crystal	space group	theory	remark	electron band mass [mₑ]
ordered Ta0.5Nb1.5SnO6	No. 1	DFT-PBEsol	doubtful	1.64